Calculated properties

At the r2SCAN level, Al solutes at the symmetric Σ11 (113)[1-10] tilt boundary in fcc Rh (with 1.19 solute atoms per square nanometre) (remark: this method missed its lab check) shows a segregation energy from its most stable site in bulk Rh (negative if bound) (most stable site) of -0.10 eV.